Within r²SCAN+U, LaCoB5O10 (P21/c) is found to have a shear modulus of 78 GPa and a Young's modulus of 200 GPa. K2Zn3S4 (No. 72) was studied in r²SCAN+rVV10, where its shear modulus equals 16 GPa and its Young's modulus equals 43 GPa. β-CsBiS2 (No. 14) was studied in r2SCAN, where its shear modulus equals 9 GPa and its Young's modulus equals 23 GPa. Within r2SCAN, B2 ScPd is found to have a shear modulus of 40 GPa and a Young's modulus of 107 GPa. Gd12Al20O47S (No. 1) was studied in r2SCAN, where its shear modulus equals 103 GPa and its Young's modulus equals 258 GPa. Hf2Ni21B6 (No. 225) was studied in r2SCAN, where its shear modulus equals 95 GPa and its Young's modulus equals 252 GPa. Within r2SCAN, ScCr6Ge6 (Amm2) is found to have a shear modulus of 87 GPa and a Young's modulus of 197 GPa. cubic perovskite KUO3 was studied in r2SCAN, where its shear modulus equals 72 GPa and its Young's modulus equals 185 GPa. Within r2SCAN, Y2Te5 (No. 63) is found to have a shear modulus of 20 GPa and a Young's modulus of 52 GPa. Within r²SCAN+rVV10, Sn3GeTe4 (No. 160) is found to have a shear modulus of 23 GPa and a Young's modulus of 58 GPa. Within r2SCAN, TiPt5Ga (No. 123) is found to have a shear modulus of 98 GPa and a Young's modulus of 255 GPa. Cu2BeGeS4 (No. 82) was studied in r2SCAN, where its shear modulus equals 45 GPa and its Young's modulus equals 117 GPa. ZrSn4O10 (P-1) was studied in r2SCAN, where its shear modulus equals 97 GPa and its Young's modulus equals 252 GPa. BiRu2O6 (No. 162) was studied in r2SCAN, where its shear modulus equals 63 GPa and its Young's modulus equals 166 GPa. Within r2SCAN, PdIr7N16 (No. 1) is found to have a shear modulus of 203 GPa and a Young's modulus of 509 GPa. Within r²SCAN+U, Ba15Cu8CoO24 (No. 1) is found to have a shear modulus of 37 GPa and a Young's modulus of 96 GPa. Ta6W3Re (No. 11) was studied in r2SCAN, where its shear modulus equals 75 GPa and its Young's modulus equals 206 GPa. Within r²SCAN+rVV10, CuIn24As7Te24 (No. 1) is found to have a shear modulus of 16 GPa and a Young's modulus of 41 GPa. Within r2SCAN, tantalum monoarsenide (TaAs) (No. 109) is found to have a shear modulus of 104 GPa and a Young's modulus of 264 GPa. dimagnesium tricarbide (Mg2C3) (No. 12) was studied in r2SCAN, where its shear modulus equals 69 GPa and its Young's modulus equals 172 GPa. Within r²SCAN+rVV10, Pb2ZrS4 (Pbam) is found to have a shear modulus of 22 GPa and a Young's modulus of 56 GPa. Within r²SCAN+U, Al2CrF9 (P-3m1) is found to have a shear modulus of 73 GPa and a Young's modulus of 185 GPa. Y3Zr4N8 (C2/m) was studied in r2SCAN, where its shear modulus equals 140 GPa and its Young's modulus equals 339 GPa. Within r2SCAN, TbMn4Al8 (No. 139) is found to have a shear modulus of 83 GPa and a Young's modulus of 193 GPa. Within r²SCAN+rVV10, SnC2O4 (C2/c) is found to have a shear modulus of 10 GPa and a Young's modulus of 25 GPa. W11Cr5 (Pm) was studied in PBEsol, where its shear modulus equals 142 GPa and its Young's modulus equals 368 GPa. diindium pentatelluride(I) was studied in r²SCAN+rVV10, where its shear modulus equals 10 GPa and its Young's modulus equals 27 GPa. Within r²SCAN+rVV10, CsYHgTe3 (No. 63) is found to have a shear modulus of 14 GPa and a Young's modulus of 36 GPa. Within r²SCAN+rVV10, KLiBi2S4 (No. 63) is found to have a shear modulus of 23 GPa and a Young's modulus of 59 GPa. Within r²SCAN+rVV10, La2Sc3Ga4 (No. 14) is found to have a shear modulus of 38 GPa and a Young's modulus of 96 GPa. CrMnSb2 (No. 164) was studied in r2SCAN, where its shear modulus equals 37 GPa and its Young's modulus equals 93 GPa. Ag2AlBS4 (No. 82) was studied in r2SCAN, where its shear modulus equals 23 GPa and its Young's modulus equals 64 GPa.